First-principles data

* Li2La3O(BO3)3 (Cm): DFT-r2SCAN volume 13.0 Å³/atom
* defect chalcopyrite CdIn₂Te₄ (I-4, #82): HSE06+D3 computed least direct gap 1.73 eV, density 6.04 g/cm³, energy above competing phases -19 meV/atom; vs experiment: smallest direct gap = 1.25 eV (293 K, unpolarized, optical absorption), density = 5.9 g/cm³ (defect chalcopyrite)
* thallium gallium aluminum telluride (Tl₂GaAlTe₄) (I-42m, #121): DFT-r2SCAN formation energy -0.51 eV/atom
* calcium europium ytterbium oxide (Ca₃EuYbO₅) (P4/nmm, #129): DFT-r2SCAN volume 14.2 Å³/atom
* TlAlSi₂Te₆ (P1, #1): HSEsol net magnetic moment 0.00 μB/atom
* magnesium manganese telluride (MgMn₄Te₅) (I-4, #82): r2SCAN+rVV10 computed band gap 2.12 eV
* strontium calcium europium oxide (SrCaEuO₃) (C2/c, #15): r2SCAN+U, with Eu²⁺ and U = 5 eV position of the lowest empty 4f level by r2SCAN+U 12.8 eV, position of the highest filled 4f level by r2SCAN+U 2.3 eV
* Fe₇Rh₂Ga intermetallic (P4/mmm, #123), double counting: fixed, kelvin: 600: PBEsol+DMFT at 600 K with a fixed double counting magnetic ions' share of the states at the poorer edge of the gap by DMFT, taken as 0 if there is no gap or a wide band sets it 0.0 %, mean lasting moment of the Fe atoms by DMFT 2.1 μB
* Rb₄PdIBr (Pmc2₁, #26): the learned potential PET-MAD, at its own relaxed structure and not DFT's volume, as a learned potential alone relaxes it 45.72 Å³ per atom, formation energy, as a learned potential alone relaxes it -1.001 eV per atom, energy above rivals, as a learned potential alone relaxes it 70 meV per atom
* rubidium mercury bromide (Rb₂HgBr₄) (Pbam, #55): r2SCAN+rVV10 volume 35.5 Å³/atom
* Ba2Pt4CuSn (I-42m): DFT-r2SCAN density 11.20 g/cm³, energy above competing phases 504 meV/atom, cohesive energy 4.49 eV/atom, states at Fermi level 0.30 per eV per atom
* orthorhombic Ca₂Ge: r2SCAN+rVV10 bulk modulus 39 GPa